Simulation summary

crystal & symmetry & case & functional & remark & result \\
\hline
germanium (Ge) & - & Vac_Ge-As_Ge pair, at the measured lattice, charge -1, atom: Ge with 3 Ge at 2.50 to 2.51 Å, 2.0 Å from the defect & r²SCAN & the ground state's spin is unsure & ground-state q_Bader(Ge) 0.04 e; shift in the QTAIM atomic charge of Ge from its value in the defect-free crystal 0.04 e \\
Si0.5Ge0.5(100)-(2×1), with one Cl on each dimer atom & - & surface Ge atom (bonded to Cl and 2 Si, and to O of the adsorbate; 2.1 Å below the adsorbate-free surface's top heavy atom) beside reacted RuO4 (split into O2Ru (on Ge and Si), O (on Ge and Si) and O (on Si)), coverage 0.82 per nm² & r2SCAN on r2SCAN+rVV10 geometries & one random arrangement of the alloy; other products may be lower & Bader atomic charge q(Ge) in the electronic ground state 0.77 e; QTAIM charge of Ge in the presence of the core hole, including the hole's charge 0.48 e \\
baddeleyite (zirconium oxide) & - & Hf_Zr-Ge_Zr pair, charge 0, atom: Ge with 6 O at 1.86 to 2.19 Å, part of the defect & r²SCAN & - & ground-state q_Bader(Ge) 2.47 e \\
cubic ScAl & Pm3̄m & Ge_Sc & r²SCAN & - & Bader charge on Ge -1.59 e; atomic magnetic moment of germanium 0 μB; defect relaxation volume -0.9 Å³; shortest Ge-Al interatomic distance 2.70 Å; shortest Ge-Sc interatomic distance 2.98 Å \\
MoC & P-6m2 & Ge migration by the interstitial mechanism & r²SCAN & - & net Bader charge of the Ge atom in the transition state 0.25 e; μ(Ge) at the transition state 0 μB; relaxation volume at the saddle point 17.3 Å³; shortest Ge-C interatomic distance at the saddle point 2.01 Å; shortest Ge-Mo interatomic distance at the saddle point 2.28 Å \\
cubic niobium(IV) carbide (NbC) & Fm3̄m & Ge diffusing by the vacancy mechanism, substitutional on the C site, paired with V_C & r²SCAN & - & Q_Bader(Ge), lowest-energy state -1.01 e; local magnetic moment on Ge in the most stable configuration 0 μB; relaxation volume Ω_rel of the lowest-energy state 12.0 Å³; shortest Ge–Nb interatomic distance in the most stable configuration 2.44 Å; shortest Ge–C interatomic distance in the most stable configuration 3.17 Å \\
α-quartz GeO2 & P3121 & F on O's site next to Si on Ge's site, charge +1 & r²SCAN & - & Bader effective charge of an individual Ge atom at a distance of 2.2 Å from the defect center 2.48 e; Bader effective charge of an individual O atom at a distance of 2.3 Å from the defect center -1.23 e; Bader effective charge of an individual O atom at a distance of 2.4 Å from the defect center -1.23 e; Bader charge of one O atom 2.6 Å from the defect center (lower value of the 2 types at that distance) -1.44 e; Bader charge of one O atom 2.6 Å from the defect center (higher value of the 2 types at that distance) -1.27 e; Bader effective charge of an individual O atom at a distance of 3.3 Å from the defect center -1.46 e \\
cubic copper (Cu) & Fm3̄m & Ge_Cu, 108 atoms in the defect-free supercell & r²SCAN & - & Bader charge on Ge -0.02 e; shortest Ge-Cu interatomic distance 2.55 Å; off-centre shift of germanium relative to its lattice site 0.00 Å; number of nearest neighbors of the Ge atom 12; defect relaxation volume 3.5 Å³; mean diagonal elastic dipole component (P_11 + P_22 + P_33)/3 3.5 eV \\
hexagonal Ta₅N₆ & P6₃/mcm & interstitial Ge (Geᵢ) diffusion & r²SCAN & - & net Bader charge of the Ge atom in the transition state 1.14 e; μ(Ge) at the transition state 0 μB; relaxation volume at the saddle point 15.3 Å³; shortest Ge-N interatomic distance at the saddle point 1.89 Å \\
HfN & Fm-3m & Ge migration by the vacancy mechanism, on N's site, paired with a vacancy of N & r²SCAN & - & net Bader charge of the Ge atom in the transition state -1.51 e; μ(Ge) at the transition state 0 μB; relaxation volume at the saddle point 18.5 Å³; shortest Ge-Hf interatomic distance at the saddle point 2.24 Å \\
Mo3Si & Pm-3n & Ge migration by the interstitial mechanism & r²SCAN & - & Q_Bader(Ge), lowest-energy state -1.15 e; local magnetic moment on Ge in the most stable configuration 0 μB; relaxation volume Ω_rel of the lowest-energy state 21.8 Å³; shortest Ge–Si interatomic distance in the most stable configuration 2.13 Å; shortest Ge–Mo interatomic distance in the most stable configuration 2.41 Å \\
Ge interstitial in a-Ni₅₅W₄₅ & - & initially placed in the largest voids and relaxed, averaged over sites & r²SCAN & a learned potential made the glass & net atomic charge of Ge from Bader analysis, saddle point of the easiest hop -0.17 e; Bader volume of Ge at the saddle point of the lowest-barrier hop 13.3 Å³; magnetic moment of Ge at the saddle point of the lowest-barrier hop 0 μB; distance between Ge and the closest neighboring atom at the saddle point of the lowest-barrier jump 2.23 Å \\
cubic ruthenium monosilicide (RuSi) & Pm3̄m & Ge diffusing by the vacancy mechanism, substitutional on the Si site, paired with V_Si & r²SCAN & - & Q_Bader(Ge), lowest-energy state 0.38 e; local magnetic moment on Ge in the most stable configuration 0 μB; relaxation volume Ω_rel of the lowest-energy state -3.5 Å³; shortest Ge–Ru interatomic distance in the most stable configuration 2.51 Å; shortest Ge–Si interatomic distance in the most stable configuration 2.93 Å \\
interstitial Ge in phosphosilicate glass, one P to every eight Si & - & charge state q = +1, lowest-energy site per supercell, averaged over supercells & r²SCAN & the glass is a bond-switching model & Bader charge of Ge 0.81 e; net spin magnetization 1 μB \\